First-principles data

With PBE+D3(BJ), we obtain for an atomically thin sheet of Mo2 Se6 W1 (#8) (1 ML) a ΔEf of -0.53 eV per atom.

With PBE+D3(BJ), we obtain for Li4OI2 (I4/mmm) a V/N of 17.2 Å³/atom.

Calculations on Y2Sc3In3N8 (Pmm2) with DFT-PBEsol (remark: doubtful: it includes the strain energy of another functional's geometry) yield a ΔEf of -1.14 eV per atom.

With revPBE, we obtain for Rh2Sn (Pnma) a density of states within about 0.4 eV of the Fermi energy of 0.726 states/eV per atom.

Calculations on a neutral arsenic monovacancy (V(As)) (site 1 of 4) in ordered Ga₀.₇₅Al₀.₂₅As (#156) (32 atoms per supercell) with DFT (LDA) (remark: doubtful: the moment doesn't fit the electron count, so bands are partly filled on this k-mesh) yield a total spin magnetic moment of the cell of 0.667 Bohr magnetons and a maximum spin magnetic moment on a single atom of 0.123 Bohr magnetons.

Calculations on Ge1 Mg2 Se3(11-20) (#164) (slab thickness = 7.9 Å) with rSCAN yield a theoretical bandgap of 1.49 eV.

Calculations on Ga4 S1 Se2 Te1 (#156) with PBE+D3(BJ) yield a V/N of 25.0 Å³/atom.

With DFT-r2SCAN, we obtain for thortveitite-type magnesium pyroarsenate(110) (#12) (slab thickness = 15.3 Å) (remark: doubtful: the cells may differ in a second way, such as a distortion that only some of them made, so their differences needn't come from the stated change) a specific surface energy of 0.62 J/m2.

Calculations on Hf2TiZrO8 (P-42m) with DFT-PBEsol yield a static k value of 31.1.

With r²SCAN+D3(BJ), we obtain for a neutral W vacancy in WMoS4 (Pmma) (24-atom cell, from the pure elements) an E_f of 6.83 eV.

Calculations on ordered AlP₀.₄As₀.₆(11-20) (#160) (slab thickness = 4.0 Å) with vdW-DF2 (remark: doubtful: it includes the strain energy of another functional's geometry) yield a specific surface energy of 0.68 J/m2.

Calculations on ordered Cd₀.₄Zn₀.₆S(11-20) (#160) (slab thickness = 3.9 Å) with MACE-MPA-0 (machine-learned potential) yield a specific surface energy of 0.25 J/m2.